1. α-cristobalite SiO2 cut along the (101) plane and hydroxylated to 4.9 Q³ Si–OH groups per nm², etch step (*O)2SiCl2 + HCl(g) + H2O(g) → (*O)SiCl3 + *OH + H2O(g) (HCl breaking the Si-O back bond, with H2O as the proton's relay; once the site has reacted with 1 HCl), periodic slab with a lateral area of 1.63 nm²: r2SCAN+rVV10 (remark: not checked against measurements) E(separated products) − E(separated reactants) 0.60 eV, net energy change from separated reactants to separated products at the best site located -0.01 eV, reaction energy ΔE_r (free reactants to adsorbed products, desorption excluded) -0.02 eV
2. the reaction NiCl2* → NiCl* + Cl* on Ni-terminated δ-Ni2Si(100) (axes b < a < c) precovered with 5.7 Cl per nm², 1.05 nm² cell: r2SCAN+rVV10//rev-vdW-DF2 (remark: this method puts whole depositions too far uphill; an adsorbed state may be short-lived; it may split as it lands) reaction energy E_rxn, non-interacting separate adsorbates -0.11 eV
3. reaction Ta(N(CH3)2)2* → Ta(N(CH3)2)* + N(CH3)2* on Al-terminated Al3Ta(110) precovered with 17.2 Al per nm², simulation cell of 1.4 nm² in the surface plane: RPBE//rev-vdW-DF2 (remark: this method puts whole depositions too far uphill; the surface itself rearranges; an adsorbed state may be short-lived) reaction energy E_rxn, non-interacting separate adsorbates -0.26 eV
4. Ge(001)-(2×1) with no spectator adsorbates around the reaction site, reaction Si2H5* → SiH2* + SiH3* (decomposition of an adsorbed fragment; the group's SiH3 moves to a surface Ge atom that is three or more bonds from its site, and its Si atom bonds to a surface Ge atom that is two bonds from its site) at the two atoms of one dimer (Ge-Si2H5 and Ge-H), 2.56 nm² slab cell: RPBE//r2SCAN+rVV10 (remark: not checked against measurements; a state with two lone dangling bonds may have a lower, spin-polarized form; other bonds change too; the reference surface relaxed to a lower form) E_rxn 0.47 eV
5. the reaction H2* → 2 H* on Si-terminated NiSi2(111) precovered with 9.5 Cl per nm², 1.15 nm² cell: rev-vdW-DF2 (remark: not checked against measurements; the surface itself rearranges) reaction energy E_rxn, non-interacting separate adsorbates -0.12 eV
6. surface reaction TaCl(a) → Ta(a) + Cl(a) over Si-terminated TaSi2(10-12) precovered by Si at 15.7 per nm², simulation cell of 1.53 nm² in the surface plane: r2SCAN+rVV10//rev-vdW-DF2 (remark: this method puts whole depositions too far uphill; an adsorbed state may be short-lived; the surface itself rearranges; the layer rearranges into a lower form than its reference; the layer has a lower arrangement that the search missed; the layer is metastable) reaction energy E_rxn, non-interacting separate adsorbates 0.86 eV
7. reaction Ru(CH2CHCHCH2)(PhEt)* + O* → Ru(CH2CHCHCH)(PhEt)* + OH* on Ru(0001), PhEt: ethylbenzene: RPBE//rev-vdW-DF2 (remark: this method puts whole depositions too far uphill; a bond is so stretched that an adsorbate may be little more than its pieces) reaction energy E_rxn, non-interacting separate adsorbates -0.14 eV
8. 5-fold site on the GaF3(01-12) surface, ligand transfer F* + NbCl5 → Cl* + NbFCl4, which hands Cl to a top Ga atom (originally bonded to 5 F), lateral cell area of 2.01 nm²: rev-vdW-DF2//r2SCAN+rVV10 (remark: not checked against measurements; the ligand ends on another atom) E_rxn, isolated reactants to isolated products -0.46 eV
9. surface reaction HI_ad → H_ad + I_ad on Rh(111) in the presence of 7.0 preadsorbed Cl per nm², simulation cell of 1.01 nm² in the surface plane: rev-vdW-DF2 (remark: not checked against measurements; an adsorbed state may be short-lived) reaction energy E_rxn, non-interacting separate adsorbates -0.91 eV
10. the reaction H2* + F* → HF* + H* on Si-terminated Mo5Si3(110): optB88-vdW//rev-vdW-DF2 (remark: not checked against measurements) reaction energy E_rxn, non-interacting separate adsorbates 0.55 eV
11. ZnF2(110) with one added ZnF2 unit, ligand transfer F* + AlCl(CH3)2 → Cl* + AlF(CH3)2, which hands Cl to the added Zn atom (originally bonded to 5 F), 1.65 nm² cell: HSE06-D3(BJ)//r2SCAN+rVV10 (remark: not checked against measurements; the product has a lower form) E_rxn, isolated reactants to isolated products -0.40 eV, desorption energy of the gaseous reaction product 2.07 eV
12. the reaction Al(C2H5)2* + CuI* → Al(C2H5)2I* + Cu* on Al/Cu-terminated η2-CuAl(001) (axes b < c < a): r2SCAN+rVV10//rev-vdW-DF2 (remark: this method puts whole depositions too far uphill) reaction energy E_rxn, non-interacting separate adsorbates 0.41 eV
13. ligand-loss step Al(CH3CH(CH2)CH3)F_ads → AlF_ads + CH3CH(CH2)CH3_ads on the Al/Ru-terminated RuAl(110) slab: rev-vdW-DF2 (remark: this method puts whole depositions too far uphill) reaction energy E_rxn, non-interacting separate adsorbates -0.41 eV
14. reaction Al(hfac)Cl2* → Al(hfac)Cl* + Cl* on Al/Cu-terminated θ-CuAl2(101), hfac: hexafluoroacetylacetonate: RPBE//rev-vdW-DF2 (remark: this method puts whole depositions too far uphill; the surface itself rearranges) reaction energy E_rxn, non-interacting separate adsorbates -0.47 eV
15. CFO* dissociation to CO* + F* at the (100) surface of iridium: rev-vdW-DF2 (remark: not checked against measurements) reaction energy E_rxn, non-interacting separate adsorbates -0.74 eV
16. surface reaction CH3CH2OH* → CH3CH2O* + H* on the (110) face of molybdenum with 1.1 preadsorbed C6H5CH3 per nm², simulation cell of 1.75 nm² in the surface plane: r2SCAN+rVV10//rev-vdW-DF2 (remark: not checked against measurements) reaction energy E_rxn, non-interacting separate adsorbates -1.79 eV
17. NH3* + F* → NH2* + HF* step on Al-terminated ZrAl3(110) with the D0₂₃ structure: rev-vdW-DF2 (remark: not checked against measurements) reaction energy E_rxn, non-interacting separate adsorbates 1.01 eV
18. InN(0001) with H background coverage around the reaction site, reaction OH* + H* → O* + H2(g) (elimination from an adsorbed fragment; the group's H leaves with the other site's H) at two neighbouring top atoms (In-OH and In-H), H adatoms at 0.75 per surface atom, 1.30 nm² cell: rev-vdW-DF2//r2SCAN+rVV10 (remark: not checked against measurements; the surface rearranged as it relaxed) reaction energy ΔE_r to the isolated products 0.90 eV, energy change of reaction up to the adsorbed products 0.81 eV, energy cost of desorbing the gaseous product from the surface 0.09 eV
19. hydrogen loss from adsorbed CH2CNH (CH2CNH* → CH2CN* + H*) on the Ni/Si-terminated NiSi(010) slab with bulk axes b < a < c: rev-vdW-DF2 (remark: not checked against measurements) reaction energy E_rxn, non-interacting separate adsorbates 0.36 eV
20. dissociation of adsorbed MoF2 into adsorbed MoF and F on Mo/Si-terminated tetragonal MoSi2(110): rev-vdW-DF2 (remark: this method puts whole depositions too far uphill) reaction energy E_rxn, non-interacting separate adsorbates 0.30 eV
21. dissociation of adsorbed AlHCl2 into AlHCl* and Cl* on Al-terminated NiAl(100): optB88-vdW//rev-vdW-DF2 (remark: this method puts whole depositions too far uphill) reaction energy E_rxn, non-interacting separate adsorbates -0.21 eV
22. conversion of adsorbed Hf(NH3)I4 to adsorbed Hf(NH2)(HI)I3 on the Hf/N-terminated HfN(100) surface: RPBE//rev-vdW-DF2 (remark: this method puts whole depositions too far uphill) reaction energy E_rxn, non-interacting separate adsorbates 1.26 eV
23. Si2H6(ads) → SiH3SiH2(ads) + H(ads) on Si-terminated PtSi(011), axes b < a < c, at an F precoverage of 5.1 nm⁻², simulation cell of 1.58 nm² in the surface plane: RPBE//rev-vdW-DF2 (remark: not checked against measurements; it may split as it lands) reaction energy E_rxn, non-interacting separate adsorbates 0.16 eV
24. Ge(001)-(2×1) with all other surface sites capped by H, reaction SiH2Cl2(g) → SiHCl2* + H* (dissociative adsorption; SiHCl2 goes to the Sn atom and H to the Ge atom) at the two atoms of one dimer (bare Ge and bare Sn), 2.56 nm² slab cell: rev-vdW-DF2//r2SCAN+rVV10 (remark: not checked against measurements; one fragment hasn't reached its own site; other bonds change too; the product isn't quite the equation's) energy of the product relative to the separated reactants -0.34 eV